Calculated properties

Formula; Symmetry; System; Functional; Remark; Result
Cd2BeS2Se; P3m1; -; GLLB-SC; -; direction-averaged hole mass mh (harmonic mean) 0.472 mₑ
beta-Si3N4; -; -3% strain applied along the [1-100] axis; GFN1-xTB (tight binding); -; "direction-averaged hole mass mh (harmonic mean) 1.628 mₑ; total energy per atom referenced to zero strain 7.255 meV per atom; uniaxial stress (tension positive) -6.671 GPa"
LuYAl2O6; No. 123; -; DFT-PBEsol; -; direction-averaged hole mass mh (harmonic mean) 0.729 mₑ
NaLiNb2O6; No. 146; biaxially strained by +1.6% in the (11-20) plane, cell otherwise fixed; revPBE; doubtful; direction-averaged hole mass mh (harmonic mean) 2.946 mₑ
WMoSe4; No. 187; biaxial ε∥ = -0.8%, (0001) plane; GFN1-xTB (tight binding); -; "direction-averaged hole mass mh (harmonic mean) 0.720 mₑ; total energy per atom referenced to zero strain 1.338 meV per atom; direction-averaged in-plane stress σip (positive for tension) -1.428 GPa"
YSc2In2N5; No. 160; -; DFT-PBEsol; -; direction-averaged hole mass mh (harmonic mean) 0.406 mₑ
WGeSiS6; No. 3; -; DFT (LDA); -; direction-averaged hole mass mh (harmonic mean) 0.646 mₑ
GaAl5P2Sb4; No. 8; +1.5% strain applied along the [010] axis; DFT-PBEsol; -; "direction-averaged hole mass mh (harmonic mean) 0.234 mₑ; total energy per atom referenced to zero strain 1.579 meV per atom; uniaxial stress (tension positive) 1.308 GPa"
Cu2InGaO4; No. 164; +2% axial strain along [0001] at fixed cross-section; DFT-PBEsol; doubtful; direction-averaged hole mass mh (harmonic mean) 3.184 mₑ
Ga5AlAs6; No. 8; +0.8% strain applied along the [001] axis; DFT-PBEsol; -; "direction-averaged hole mass mh (harmonic mean) 0.083 mₑ; total energy per atom referenced to zero strain 0.471 meV per atom; uniaxial stress (tension positive) 0.857 GPa"
InGa2N3; No. 8; biaxially strained by +3% in the (001) plane, cell otherwise fixed; DFT-PBEsol; -; "direction-averaged hole mass mh (harmonic mean) 0.207 mₑ; total energy per atom referenced to zero strain 25.67 meV per atom; direction-averaged in-plane stress σip (positive for tension) 10.29 GPa"
CsCNS; No. 62; biaxial ε∥ = -1%, (001) plane; DFT-r2SCAN; doubtful; direction-averaged hole mass mh (harmonic mean) 3.912 mₑ
BiLaO3; No. 25; -; WC; -; direction-averaged hole mass mh (harmonic mean) 3.638 mₑ
Cs2InBiF6; No. 225; -; DFT-PBEsol; -; direction-averaged hole mass mh (harmonic mean) 0.301 mₑ
GeSi2O6; No. 21; -; GLLB-SC; doubtful; direction-averaged hole mass mh (harmonic mean) 3.244 mₑ
BaSrTi2O6; P4/mmm; -; DFT-PBEsol; doubtful; direction-averaged hole mass mh (harmonic mean) 1.148 mₑ
SnPb4STe4; R3m; -; rev-vdW-DF2; doubtful; direction-averaged hole mass mh (harmonic mean) 0.103 mₑ
GeO; No. 36; at p = 4 GPa; GLLB-SC; -; direction-averaged hole mass mh (harmonic mean) 1.248 mₑ
Sn3SiO8; No. 148; +1% strain applied along the [11-20] axis; DFT-PBE; doubtful; direction-averaged hole mass mh (harmonic mean) 2.260 mₑ
Ga2AlP3; No. 156; -; DFT-r2SCAN; -; direction-averaged hole mass mh (harmonic mean) 0.282 mₑ
Ca2HfZrO6; No. 123; -; DFT-r2SCAN; doubtful; direction-averaged hole mass mh (harmonic mean) 1.316 mₑ
Y3BiO4Se2; Amm2; +1% biaxial strain in the (010) plane; r2SCAN+rVV10; doubtful: the k-points may have missed a band edge, or a crossing of bands; direction-averaged hole mass mh (harmonic mean) 0.725 mₑ
In2GaAlN4; P3m1; -0.5% biaxial strain in the (0001) plane; DFT-PBEsol; -; "direction-averaged hole mass mh (harmonic mean) 0.269 mₑ; total energy per atom referenced to zero strain 0.686 meV per atom; direction-averaged in-plane stress σip (positive for tension) -1.521 GPa"
Pb3CdS4; No. 166; biaxial ε∥ = +3%, (0001) plane; DFT-PBE; -; "direction-averaged hole mass mh (harmonic mean) 0.328 mₑ; total energy per atom referenced to zero strain 11.35 meV per atom; direction-averaged in-plane stress σip (positive for tension) 2.388 GPa"